* BaSrPt2As2 (space group P-3m1), neutral Ba-on-Sr antisite, 24-atom cell: LDA (remark: doubtful) near-Fermi-level density of states (DOS, window half-width ≈ 0.4 eV) 0.518 states/eV per atom
* ZrTaMo (space group Cmmm): SevenNet-l3i5 (machine-learned potential) formation energy from the elements 0.1 eV per atom